Calculated properties

Within r2SCAN, an As dangling bond (backed by two Ga) near the interface of Al2O3 on As-terminated GaAs(001) (0.7 Å into the GaAs from interface 1, the upper As-terminated (001) face of GaAs against Al2O3, total charge +1, reaction: As-H + H in a bond of the channel → bare As + H2) (remark: one path at one site in one model; the bonds that change differ from those named; an end point may not be fully relaxed; not checked against measurements) is found to have an energy of the final state relative to the neutral dangling bond alone, H2 in the gas and a hole at the valence edge of GaAs of -0.65 eV.